crystal, symmetry, method, result
Ca2AlF8, C2/m, PET-MAD-S 1.6 (machine-learned potential), modulus of rigidity (Hill average) 30.15 GPa; isotropic Young's modulus in the Voigt–Reuss–Hill (VRH) scheme 80.02 GPa; polycrystalline Poisson's ratio ν (Hill average) 0.327; aggregate compressional wave velocity V_P 6.167 km s⁻¹; transverse sound velocity v_t of the polycrystalline aggregate 3.128 km s⁻¹; Debye temperature (elastic) 447.5 K
La3BiS2, P-3m1, PET-OMAD-S (machine-learned potential), modulus of rigidity (Hill average) 23.05 GPa; isotropic Young's modulus in the Voigt–Reuss–Hill (VRH) scheme 61.83 GPa; elastic constant C11 96.98 GPa; elastic constant C12 36.59 GPa; elastic constant C13 60.26 GPa; elastic constant C33 74.94 GPa
TiMnIrSn, F-43m, PET-OMat-S (machine-learned potential), modulus of rigidity (Hill average) 98.91 GPa; isotropic Young's modulus in the Voigt–Reuss–Hill (VRH) scheme 255.8 GPa; elastic constant C11 329.9 GPa; elastic constant C12 144.4 GPa; elastic constant C44 103.2 GPa; polycrystalline Poisson's ratio ν (Hill average) 0.293
SrMgAl4, P6/mmm, PET-OMat-S (machine-learned potential), modulus of rigidity (Hill average) 19.84 GPa; isotropic Young's modulus in the Voigt–Reuss–Hill (VRH) scheme 51.51 GPa; elastic constant C11 81.02 GPa; elastic constant C12 38.43 GPa; elastic constant C13 22.06 GPa; elastic constant C33 62.95 GPa